| Crystal | System | Theory | Remark | Harmonic normal-mode frequency [cm-1] |
|---|---|---|---|---|
| Si(100)-(2×1) surface made up of H–Si–Si–NH$_2$ dimers with all NH$_2$ groups on one side of the row | band of the bend of NH bonded to Hf and Si (the higher in wavenumber of 2 such; one mode per cell) at the reacting site after the step N-H* + HfCl4 → N-HfCl3* + HCl, lateral cell size 1.2 nm² | DFT (PBEsol) | the product may have lower forms | 954 |
| hydroxylated (101) face of α-cristobalite SiO$_2$ with 4.9 OH nm⁻² present as single silanols | band of the bend of OH bonded to Ru and Si (one mode per cell) at the reacting site after the step O-H* + Ru(EtCp)(dmpd) → O-Ru(EtCp)* + Hdmpd (dmpd = 2,4-dimethylpentadienyl), lateral cell size 1.6 nm² | r²SCAN+rVV10 | such values missed their lab check in r2SCAN+rVV10; the product may have lower forms | 968 |